First-principles data

crystal, symmetry, system, functional, remark, result
alpha-quartz SiO2, P3221, "vanadium (V, which isn't a vacancy) on Si's site, in its lowest form at each charge", DFT-HSE06, the supercell may bias an open shell's anisotropy; not checked against measurements, "ε(0/-1) − E_VBM at ΔV/V = -1.5% (hydrostatic) 4.885 eV; ε(0/-1) − E_VBM at ΔV/V = +1.5% (hydrostatic) 4.851 eV; ε(0/-1) − E_VBM at -2% biaxial (001) strain 4.901 eV; ε(0/-1) − E_VBM at +2% biaxial (001) strain 4.818 eV; (0/-1) charge transition level above the VBM at -1% strain under uniaxial stress along [100], most favorable defect orientation 4.868 eV; (0/-1) charge transition level above the VBM at +1% strain under uniaxial stress along [100], most favorable defect orientation 4.843 eV"
alpha-Al2O3, "R-3c, rhombohedral", "C_O-H_i pair, global-minimum configuration found for each charge state", DFT-HSE06, the supercell may bias an open shell's anisotropy; not checked against measurements, "ε(+1/0) − E_VBM at ΔV/V = -1.5% (hydrostatic) 2.548 eV; ε(+1/0) − E_VBM at ΔV/V = +1.5% (hydrostatic) 2.586 eV; ε(+1/0) − E_VBM at -2% biaxial (001) strain 2.314 eV; ε(+1/0) − E_VBM at +2% biaxial (001) strain 2.587 eV; (+1/0) charge transition level above the VBM at -1% strain under uniaxial stress along [100], most favorable defect orientation 2.516 eV; (+1/0) charge transition level above the VBM at +1% strain under uniaxial stress along [100], most favorable defect orientation 2.568 eV"
4H-SiC, -, "Al_C, global-minimum configuration found for each charge state", DFT-HSE06, the same atoms are lower as another defect; its two charges lie on unlike sites or axes; not checked against measurements, "ε(0/-1) − E_VBM at ΔV/V = -1.5% (hydrostatic) 1.916 eV; ε(0/-1) − E_VBM at ΔV/V = +1.5% (hydrostatic) 1.849 eV; ε(0/-1) − E_VBM at -2% biaxial (001) strain 1.983 eV; ε(0/-1) − E_VBM at +2% biaxial (001) strain 1.644 eV; (0/-1) charge transition level above the VBM at +1% strain under uniaxial stress along [100], most favorable defect orientation 1.868 eV"
cubic MgO, "Fm-3m, cubic", "Va_O-Va_O pair, global-minimum configuration found for each charge state", DFT-HSE06, the pair may not be bound; the supercell may bias an open shell's anisotropy; a doubtful electronic state; not checked against measurements, "ε(+2/+1) − E_VBM at ΔV/V = -1.5% (hydrostatic) 3.253 eV; ε(+2/+1) − E_VBM at ΔV/V = +1.5% (hydrostatic) 3.321 eV; (+2/+1) transition level above the valence band maximum under -2% biaxial (001) in-plane strain, for the lowest-energy orientation 3.151 eV; (+2/+1) transition level above the valence band maximum under +2% biaxial (001) in-plane strain, for the lowest-energy orientation 3.307 eV; (+2/+1) charge transition level above the VBM at -1% strain under uniaxial stress along [110], most favorable defect orientation 3.236 eV; (+2/+1) charge transition level above the VBM at +1% strain under uniaxial stress along [110], most favorable defect orientation 3.260 eV"
monoclinic HfZrO4, "Pc, monoclinic", "Al_Zr-Va_O pair, alloy with ordered site occupancies, energetically preferred defect structure taken separately for each charge", DFT-HSE06, the supercell may bias an open shell's anisotropy; its two charges lie on unlike sites or axes; not checked against measurements, ε(+1/0) − E_VBM at ΔV/V = -1.5% (hydrostatic) 3.950 eV; ε(+1/0) − E_VBM at ΔV/V = +1.5% (hydrostatic) 4.230 eV; ε(+1/0) − E_VBM at -2% biaxial (001) strain 3.991 eV; ε(+1/0) − E_VBM at +2% biaxial (001) strain 4.232 eV; (+1/0) charge transition level above the VBM at -1% strain under uniaxial stress along [100] 4.057 eV; (+1/0) charge transition level above the VBM at +1% strain under uniaxial stress along [100] 4.121 eV
cubic Y2O3, -, "O_i, global-minimum configuration found for each charge state", DFT-HSE06, the supercell may bias an open shell's anisotropy; not checked against measurements, "ε(+1/0) − E_VBM at ΔV/V = -1.5% (hydrostatic) 0.782 eV; ε(+1/0) − E_VBM at ΔV/V = +1.5% (hydrostatic) 0.819 eV; (+1/0) transition level above the valence band maximum under -2% biaxial (001) in-plane strain, for the lowest-energy orientation 0.773 eV; (+1/0) transition level above the valence band maximum under +2% biaxial (001) in-plane strain, for the lowest-energy orientation 0.756 eV; (+1/0) charge transition level above the VBM at -1% strain under uniaxial stress along [110], most favorable defect orientation 0.781 eV; (+1/0) charge transition level above the VBM at +1% strain under uniaxial stress along [110], most favorable defect orientation 0.793 eV"
bixbyite In2O3, "Ia-3, cubic", "Va_O, global-minimum configuration found for each charge state", DFT-HSE06, the supercell may bias an open shell's anisotropy; not checked against measurements, "ε(+2/+1) − E_VBM at ΔV/V = -1.5% (hydrostatic) 2.508 eV; ε(+2/+1) − E_VBM at ΔV/V = +1.5% (hydrostatic) 2.523 eV; (+2/+1) transition level above the valence band maximum under -2% biaxial (001) in-plane strain, for the lowest-energy orientation 2.462 eV; (+2/+1) charge transition level above the VBM at -1% strain under uniaxial stress along [110], most favorable defect orientation 2.521 eV; (+2/+1) charge transition level above the VBM at +1% strain under uniaxial stress along [110], most favorable defect orientation 2.525 eV"
monoclinic InGaZnO4, "P2/m, monoclinic", "Sn_In-Zn_Ga pair, ordered cation arrangement, most stable geometry at each charge q", DFT-HSE06, the supercell may bias an open shell's anisotropy; not checked against measurements, ε(+1/0) − E_VBM at ΔV/V = -1.5% (hydrostatic) 0.355 eV; ε(+1/0) − E_VBM at ΔV/V = +1.5% (hydrostatic) 0.436 eV; ε(+1/0) − E_VBM at -2% biaxial (001) strain 0.474 eV; ε(+1/0) − E_VBM at +2% biaxial (001) strain 0.305 eV; (+1/0) charge transition level above the VBM at -1% strain under uniaxial stress along [100] 0.392 eV; (+1/0) charge transition level above the VBM at +1% strain under uniaxial stress along [100] 0.402 eV
alpha-BeO, -, "Va_Be, global-minimum configuration found for each charge state", DFT-HSE06, not checked against measurements, "ε(0/-1) − E_VBM at ΔV/V = -1.5% (hydrostatic) 1.815 eV; ε(0/-1) − E_VBM at ΔV/V = +1.5% (hydrostatic) 1.784 eV; ε(0/-1) − E_VBM at -2% biaxial (001) strain 1.907 eV; ε(0/-1) − E_VBM at +2% biaxial (001) strain 1.604 eV; (0/-1) charge transition level above the VBM at -1% strain under uniaxial stress along [100], most favorable defect orientation 1.840 eV; (0/-1) charge transition level above the VBM at +1% strain under uniaxial stress along [100], most favorable defect orientation 1.785 eV"
2H-AlN, -, "Li_Al-Va_N pair, global-minimum configuration found for each charge state", DFT-HSE06, not checked against measurements, "ε(0/-1) − E_VBM at ΔV/V = -1.5% (hydrostatic) 1.949 eV; ε(0/-1) − E_VBM at ΔV/V = +1.5% (hydrostatic) 2.089 eV; ε(0/-1) − E_VBM at -2% biaxial (001) strain 2.076 eV; ε(0/-1) − E_VBM at +2% biaxial (001) strain 1.969 eV; (0/-1) charge transition level above the VBM at -1% strain under uniaxial stress along [100], most favorable defect orientation 2.022 eV; (0/-1) charge transition level above the VBM at +1% strain under uniaxial stress along [100], most favorable defect orientation 2.002 eV"
monoclinic HfO2, P21/c, "vanadium (V, which isn't a vacancy) on Hf's site, in its lowest form at each charge", DFT-HSE06, the supercell may bias an open shell's anisotropy; not checked against measurements, ε(0/-1) − E_VBM at ΔV/V = -1.5% (hydrostatic) 2.515 eV; ε(0/-1) − E_VBM at ΔV/V = +1.5% (hydrostatic) 2.416 eV; ε(0/-1) − E_VBM at -2% biaxial (001) strain 2.712 eV; ε(0/-1) − E_VBM at +2% biaxial (001) strain 2.280 eV; (0/-1) charge transition level above the VBM at -1% strain under uniaxial stress along [100] 2.516 eV; (0/-1) charge transition level above the VBM at +1% strain under uniaxial stress along [100] 2.383 eV
monoclinic Ga2O3, -, "Co_Ga, global-minimum configuration found for each charge state", DFT-HSE06, the spin is unsure; the supercell may bias an open shell's anisotropy; a doubtful electronic state; not checked against measurements, ε(0/-1) − E_VBM at ΔV/V = -1.5% (hydrostatic) 2.620 eV; ε(0/-1) − E_VBM at ΔV/V = +1.5% (hydrostatic) 2.353 eV; ε(0/-1) − E_VBM at -2% biaxial (001) strain 2.753 eV; ε(0/-1) − E_VBM at +2% biaxial (001) strain 2.113 eV; (0/-1) charge transition level above the VBM at -1% strain under uniaxial stress along [100] 2.511 eV; (0/-1) charge transition level above the VBM at +1% strain under uniaxial stress along [100] 2.455 eV
rutile GeO2, "P4_2/mnm, tetragonal", "Cu_Ge, global-minimum configuration found for each charge state", DFT-HSE06, the supercell may bias an open shell's anisotropy; not checked against measurements, ε(-1/-2) − E_VBM at ΔV/V = -1.5% (hydrostatic) 2.665 eV; ε(-1/-2) − E_VBM at ΔV/V = +1.5% (hydrostatic) 2.380 eV; ε(-1/-2) − E_VBM at +2% biaxial (001) strain 2.201 eV; (-1/-2) charge transition level above the VBM at -1% strain under uniaxial stress along [100] 2.573 eV; (-1/-2) charge transition level above the VBM at +1% strain under uniaxial stress along [100] 2.482 eV
beta-Si3N4, -, "Si_N, global-minimum configuration found for each charge state", DFT-HSE06, its two charges lie on unlike sites or axes; not checked against measurements, "ε(+1/-1) − E_VBM at ΔV/V = -1.5% (hydrostatic) 3.179 eV; ε(+1/-1) − E_VBM at ΔV/V = +1.5% (hydrostatic) 3.266 eV; ε(+1/-1) − E_VBM at -2% biaxial (001) strain 2.804 eV; ε(+1/-1) − E_VBM at +2% biaxial (001) strain 3.646 eV; (+1/-1) charge transition level above the VBM at -1% strain under uniaxial stress along [100], most favorable defect orientation 3.074 eV; (+1/-1) charge transition level above the VBM at +1% strain under uniaxial stress along [100], most favorable defect orientation 3.214 eV"
zinc blende SiGe, -, "Hg_Si, alloy with ordered site occupancies, energetically preferred defect structure taken separately for each charge", DFT-HSE06, the spin is unsure; not checked against measurements, "ε(0/-1) − E_VBM at ΔV/V = -1.5% (hydrostatic) 0.344 eV; ε(0/-1) − E_VBM at ΔV/V = +1.5% (hydrostatic) 0.347 eV; (0/-1) transition level above the valence band maximum under -2% biaxial (001) in-plane strain, for the lowest-energy orientation 0.313 eV; (0/-1) transition level above the valence band maximum under +2% biaxial (001) in-plane strain, for the lowest-energy orientation 0.159 eV; (0/-1) charge transition level above the VBM at -1% strain under uniaxial stress along [110], most favorable defect orientation 0.256 eV"
diamond (C), -, "B_C-Si_C pair, global-minimum configuration found for each charge state", DFT-HSE06, the pair may not be bound, "ε(0/-1) − E_VBM at ΔV/V = -1.5% (hydrostatic) 1.540 eV; ε(0/-1) − E_VBM at ΔV/V = +1.5% (hydrostatic) 1.505 eV; (0/-1) transition level above the valence band maximum under -2% biaxial (001) in-plane strain, for the lowest-energy orientation 1.447 eV; (0/-1) transition level above the valence band maximum under +2% biaxial (001) in-plane strain, for the lowest-energy orientation 1.252 eV; (0/-1) charge transition level above the VBM at -1% strain under uniaxial stress along [110], most favorable defect orientation 1.523 eV; (0/-1) charge transition level above the VBM at +1% strain under uniaxial stress along [110], most favorable defect orientation 1.484 eV"
wurtzite GaN, P63mc, "Be on Ga's site, in its lowest form at each charge", DFT-HSE06, not checked against measurements, ε(0/-1) − E_VBM at ΔV/V = -1.5% (hydrostatic) 0.344 eV; ε(0/-1) − E_VBM at ΔV/V = +1.5% (hydrostatic) 0.477 eV; ε(0/-1) − E_VBM at -2% biaxial (001) strain 0.281 eV; ε(0/-1) − E_VBM at +2% biaxial (001) strain 0.363 eV; (0/-1) charge transition level above the VBM at -1% strain under uniaxial stress along [100] 0.354 eV; (0/-1) charge transition level above the VBM at +1% strain under uniaxial stress along [100] 0.392 eV
rhombohedral LaAlO3, "R-3c, rhombohedral", "Va_La, global-minimum configuration found for each charge state", DFT-HSE06, "rough, as the host's stress is far from linear; the supercell may bias an open shell's anisotropy; not checked against measurements", "ε(-1/-2) − E_VBM at ΔV/V = -1.5% (hydrostatic) 0.653 eV; ε(-1/-2) − E_VBM at ΔV/V = +1.5% (hydrostatic) 0.657 eV; ε(-1/-2) − E_VBM at +2% biaxial (001) strain 0.624 eV; (-1/-2) charge transition level above the VBM at -1% strain under uniaxial stress along [100], most favorable defect orientation 0.576 eV"
diamond cubic Si, -, "B_Si-Ga_Si pair, global-minimum configuration found for each charge state", DFT-HSE06, the pair may not be bound, "ε(-1/-2) − E_VBM at ΔV/V = -1.5% (hydrostatic) 0.415 eV; ε(-1/-2) − E_VBM at ΔV/V = +1.5% (hydrostatic) 0.443 eV; (-1/-2) transition level above the valence band maximum under -2% biaxial (001) in-plane strain, for the lowest-energy orientation 0.351 eV; (-1/-2) transition level above the valence band maximum under +2% biaxial (001) in-plane strain, for the lowest-energy orientation 0.312 eV; (-1/-2) charge transition level above the VBM at -1% strain under uniaxial stress along [110], most favorable defect orientation 0.373 eV; (-1/-2) charge transition level above the VBM at +1% strain under uniaxial stress along [110], most favorable defect orientation 0.409 eV"
A-type La2O3, -, "Al_La-Va_O pair, global-minimum configuration found for each charge state", DFT-HSE06, the supercell may bias an open shell's anisotropy; not checked against measurements, "ε(+2/+1) − E_VBM at ΔV/V = -1.5% (hydrostatic) 3.772 eV; ε(+2/+1) − E_VBM at ΔV/V = +1.5% (hydrostatic) 3.785 eV; ε(+2/+1) − E_VBM at -2% biaxial (001) strain 3.806 eV; (+2/+1) charge transition level above the VBM at -1% strain under uniaxial stress along [100], most favorable defect orientation 3.755 eV; (+2/+1) charge transition level above the VBM at +1% strain under uniaxial stress along [100], most favorable defect orientation 3.765 eV"
zircon-type HfSiO4, -, "N_O, global-minimum configuration found for each charge state", DFT-HSE06, the supercell may bias an open shell's anisotropy; not checked against measurements, "ε(0/-1) − E_VBM at ΔV/V = -1.5% (hydrostatic) 2.622 eV; ε(0/-1) − E_VBM at ΔV/V = +1.5% (hydrostatic) 2.591 eV; ε(0/-1) − E_VBM at -2% biaxial (001) strain 2.603 eV; ε(0/-1) − E_VBM at +2% biaxial (001) strain 2.582 eV; (0/-1) charge transition level above the VBM at -1% strain under uniaxial stress along [100], most favorable defect orientation 2.631 eV; (0/-1) charge transition level above the VBM at +1% strain under uniaxial stress along [100], most favorable defect orientation 2.626 eV"
monoclinic ZrO2, "P2_1/c, monoclinic", "O_i-O_i pair, global-minimum configuration found for each charge state", DFT-HSE06, the supercell may bias an open shell's anisotropy; not checked against measurements, ε(+2/+1) − E_VBM at ΔV/V = -1.5% (hydrostatic) 1.250 eV; ε(+2/+1) − E_VBM at ΔV/V = +1.5% (hydrostatic) 1.252 eV; ε(+2/+1) − E_VBM at -2% biaxial (001) strain 1.285 eV; ε(+2/+1) − E_VBM at +2% biaxial (001) strain 1.208 eV; (+2/+1) charge transition level above the VBM at -1% strain under uniaxial stress along [100] 1.246 eV; (+2/+1) charge transition level above the VBM at +1% strain under uniaxial stress along [100] 1.241 eV